First-principles data

According to r²SCAN, TaNpLa$_2$N$_6$ in P2$_1$/c has a La 5d electron count per atom (filled states) of 1.3, a normalized first moment of the occupied La 5d projected density of states about the VBM of -2.79 eV, a La 4f electron count per atom (filled states) of 0.2, a normalized first moment of the occupied La 4f projected density of states about the VBM of -1.79 eV, a Np 6d electron count per atom (filled states) of 1.9 and a normalized first moment of the occupied Np 6d projected density of states about the VBM of -3.53 eV. At the r²SCAN+rVV10 level, C18H12Br2N2Pd in P-1 shows a mean Bader atomic volume of nitrogen of 12.1 Å^3, a mean Bader atomic volume of hydrogen of 6.2 Å^3, a mean Bader atomic volume of palladium of 20.4 Å^3, a mean Bader atomic volume of carbon of 10.5 Å^3 and a mean Bader atomic volume of bromine of 37.8 Å^3. At the r²SCAN+rVV10 level, Bi$_5$In$_5$Ca$_2$ in C2/m shows a Ca-3d N(E$_F$) per eV per Ca atom of 0.17, an In-5s N(E$_F$) per eV per In atom of 0.053, an In-5p N(E$_F$) per eV per In atom of 0.22, a Bi-6s N(E$_F$) per eV per Bi atom of 0.032 and a Bi-6p N(E$_F$) per eV per Bi atom of 0.29. According to r²SCAN, LaRb$_3$F$_6$ in C2/m has a formation energy of -3.50 eV per atom. According to r²SCAN+U, GaCuKF$_6$ in Pnma has a NN Cu–F separation of 1.87 Å, a NN Ga–F separation of 1.87 Å and a NN K–F separation of 2.81 Å. Experiment gives CdSe (P63mc) a band gap of 1.74 eV (300 K). According to GW (G₀W₀@r²SCAN), wurtzite cadmium selenide in P6$_3$mc has a calculated band gap E$_g$ of 1.82 eV. At the r²SCAN level, Sn$_2$InAgBa in I4mm shows a real part of the relative permittivity at 633 nm of -1.4 and an ε$_2$ at 633 nm of 16. According to r²SCAN, HfNbAs2Te2 in Imm2 has an As 4p electron count per atom (filled states) of 3.5, an occupied As 4p band center relative to the Fermi level of -3.67 eV, a Te 5s electron count per atom (filled states) of 1.7, an occupied Te 5s band center relative to the Fermi level of -11.99 eV, a Te 5p electron count per atom (filled states) of 4.2 and an occupied Te 5p band center relative to the Fermi level of -3.65 eV. At the r²SCAN level, MoNb$_4$Ta$_2$ in P$\bar{1}$ (remark: metallic, and in good metals electrons carry most of the heat) shows a bulk-to-shear modulus ratio of 4.99, a longitudinal sound velocity of 4.68 km s⁻¹, a transverse wave speed c$_T$ of 1.86 km s⁻¹, a v$_m$ of 2.11 km s⁻¹, a Debye temp. of 241 K and a minimum lattice thermal conductivity of 0.69 W/mK. According to r²SCAN, Zn$_5$Au$_4$Pd in P4/mmm has a calculated band gap with SOC of 0.00 eV. According to r²SCAN+rVV10 shifted to the HSE06 gap, YKSeS in R3m has a zero-frequency electronic refractive index of 2.20, a high-frequency dielectric constant ε$_∞$ of 4.85, a real part of the complex refractive index at 589 nm of 2.32, a double refraction at long wavelengths of 0.102, a birefringence Δn at 589 nm of 0.136 and an Abbe number of 14. At the r²SCAN+U level, ReCoF$_6$ in R$\bar{3}$ shows a Co magnetic moment of 2.63 Bohr magnetons, a Re magnetic moment of -1.47 Bohr magnetons and a F magnetic moment of -0.04 Bohr magnetons. According to r²SCAN, SnPt$_2$LaP in P4/nmm has an electronic density of states N(E$_F$) with SO coupling of 0.53 per eV per atom. According to r²SCAN, CuMgIn4S8 in R3m has a Cu-3d N(E$_F$) per eV per Cu atom of 1.41, an In-5s N(E$_F$) per eV per In atom of 0.004, an In-5p N(E$_F$) per eV per In atom of 0.013 and a S-3p N(E$_F$) per eV per S atom of 0.38. At the r²SCAN+U shifted to the HSE06 gap level, Ni$_2$CoO$_5$B in Pbam shows a direct optical absorption onset E$_{onset}$ at 1 μm⁻¹ of 3.36 eV, a calculated energy difference ΔE (absorption onset minus band gap) of 0.22 eV, a direct optical absorption onset E$_{onset}$ at 10 μm⁻¹ of 3.78 eV, a direct contribution to the absorption coefficient at 589 nm of 0.00 per μm and an ideal solar cell efficiency for a 0.5 μm thick absorber with direct absorption only of 1.8 %. According to r²SCAN+rVV10, YLaSb in P4/nmm has a Sb 5s electron count per atom (filled states) of 1.5, an occupied Sb 5s band center relative to the Fermi level of -9.51 eV, a Sb 5p electron count per atom (filled states) of 3.7 and an occupied Sb 5p band center relative to the Fermi level of -2.82 eV. At the r²SCAN level, Pt$_9$Mn$_2$Sc in P4/mmm shows a saturation magnetisation μ_0M_s of 0.58 T and a spin polarization at E$_F$ of 19 %. At the r²SCAN+rVV10 shifted to the HSE06 gap level, CPO$_2$NF$_2$ in I$\bar{4}$ shows an ordinary index n$_o$ at 589 nm (E ⊥ c) of 1.60 and a RI at 589 nm (along c) of 1.41. According to r²SCAN, ZrCrCuS$_4$ in Imma has a principal component of the electric field gradient at the copper site of -2.20 ×10²¹ V/m², an EFG asymmetry parameter η at the Cu site of 0.73, a magnitude of the Cu quadrupole coupling constant of 11.7 MHz, a highest pure quadrupole resonance frequency of copper of 6.36 MHz, a principal component of the electric field gradient at the chromium site of -1.24 ×10²¹ V/m² and an EFG asymmetry parameter η at the Cr site of 0.65. According to r²SCAN, Al$_4$Pd$_3$RhLa$_2$ in P$\bar{4}$m2 has a La-5d N(E$_F$) per eV per La atom of 1.06, a La-4f N(E$_F$) per eV per La atom of 0.098, a Rh-4d N(E$_F$) per eV per Rh atom of 0.68, a Pd-4d N(E$_F$) per eV per Pd atom of 0.26 and an Al-3p N(E$_F$) per eV per Al atom of 0.71. At the r²SCAN+U level, MnZnNd$_2$O$_6$ in C2/m shows a formation energy of -2.85 eV per atom. At the HSE06 level, Sr2NbMoO6 in C2/m shows a largest sphere-integrated Mo moment magnitude of 1.58 Bohr magnetons. According to r²SCAN, MgPt3Ga3 in R-3 has an unscreened free-electron (Drude) plasma energy of 3.49 eV, a lowest bare plasma energy over all polarisations of 3.22 eV, a position of the lowest plasmon resonance of 14.99 eV, a solar energy absorption of an opaque layer of 42 %, a VLT (10 nm film) of 19 % and a spectral extent of optical hyperbolicity of 0.00 eV. At the r²SCAN level, Al$_5$Pt$_3$Sc$_2$ in Cmc2$_1$ shows a worst-axis ρ$_{0λ}$ of 74.2 ×10⁻¹⁶ Ω m². According to r²SCAN + spin-orbit coupling, CsLiSO$_3$·2H$_2$O in Cm has a r2SCAN E$_g$ w/ SOC of 5.01 eV. According to r²SCAN, In$_5$PtSr in P4/mmm has a Drude plasma frequency of 5.42 eV, a root mean square (RMS) electron velocity on the Fermi surface of 9.50 ×10⁵ m/s, a product of resistivity and mean free path of 16.9 ×10⁻¹⁶ Ω m², an ω$_p$,min of 5.00 eV, a plasma frequency along the direction where it is highest of 5.62 eV and a ρλ product along the best axis of 15.7 ×10⁻¹⁶ Ω m². According to r²SCAN, RhSrSbO$_6$ in P312 has a maximum sphere-projected spin moment of 0.91 Bohr magnetons. According to r²SCAN, Cu$_2$Y$_6$S in P2$_1$/c has a Drude plasma frequency of 1.28 eV, a root mean square (RMS) electron velocity on the Fermi surface of 1.38 ×10⁵ m/s, a product of resistivity and mean free path of 45.0 ×10⁻¹⁶ Ω m², an ω$_p$,min of 1.19 eV, a plasma frequency along the direction where it is highest of 1.33 eV and a ρλ product along the best axis of 40.9 ×10⁻¹⁶ Ω m². According to r²SCAN, Rh$_3$Li$_2$NaO$_6$ in C2/m has an E$_{hull}$ of 15 meV/atom, a cohesive energy E$_c$ of 4.52 eV per atom and a ρ of 6.16 g/cm^3. According to r²SCAN+rVV10, ZrSe$_2$I$_2$ in C2/m has a volume of 32.6 Å³/atom. At the r²SCAN level, Y2MgSn2 in P4/mbm shows an Y-4d N(E$_F$) per eV per Y atom of 0.52, a Sn-5s N(E$_F$) per eV per Sn atom of 0.004 and a Sn-5p N(E$_F$) per eV per Sn atom of 0.15. At the r²SCAN+rVV10 level, AuBi$_2$Se$_2$ in P2$_1$/m shows an average interband ε₂ between 800 and 2500 nm of 15.